According to OFR2, IrPSe (P213) has a direction-averaged hole mass mh (harmonic mean) of 0.500 m0.

At the PBEsol level, ordered Rb0.5K0.5TlBr1.5Cl0.5 (#6) (remark: doubtful) shows a direction-averaged hole mass mh (harmonic mean) of 1.148 m0.

According to rev-vdW-DF2, InScSe3 (#11) has a direction-averaged hole mass mh (harmonic mean) of 0.374 m0.

According to WC, HfZnN2 (#122) (remark: doubtful) has a direction-averaged hole mass mh (harmonic mean) of 1.367 m0.

According to vdW-DF2, LuBa2PO6 (#225) (remark: doubtful) has a direction-averaged hole mass mh (harmonic mean) of 1.796 m0.

At the HSEsol level, GaCuSeS (#9) shows a direction-averaged hole mass mh (harmonic mean) of 0.355 m0, a VRH shear modulus G of 36.13 GPa, a Young's modulus (Voigt–Reuss–Hill average) of 94.28 GPa, a maximum zone-centre vibrational frequency of the computational cell of 357.5 1/cm, a mixing enthalpy with respect to I-42d CuGaSe2 and I-42d CuGaS2 of 5.003 meV per atom and an isotropic Poisson ratio (VRH) of 0.305.

At the LDA+SOC level, HfSeH2 (#107) shows a direction-averaged hole mass mh (harmonic mean) of 0.332 m0.

According to PBEsol, TaScN2O (#46) has a direction-averaged hole mass mh (harmonic mean) of 0.379 m0, a VRH shear modulus G of 113.0 GPa, a Young's modulus (Voigt–Reuss–Hill average) of 291.6 GPa, an isotropic Poisson ratio (VRH) of 0.290 and a polycrystalline longitudinal sound velocity of 7.005 km s⁻¹.

According to rVV10, Y3BiS4Se2 (Pm) (remark: doubtful) has a direction-averaged hole mass mh (harmonic mean) of 1.536 m0.

According to LDA, ordered In0.5Ga0.5S0.5Te0.5 (#6) has a direction-averaged hole mass mh (harmonic mean) of 0.673 m0.

At the HSE06 level, Y3GaAlN5 (R3m) (remark: doubtful) shows a direction-averaged hole mass mh (harmonic mean) of 0.784 m0.

At the GLLB-SC level, ordered Sc0.5Al0.5N (#160) (under 4 GPa pressure) (remark: doubtful) shows a direction-averaged hole mass mh (harmonic mean) of 2.855 m0.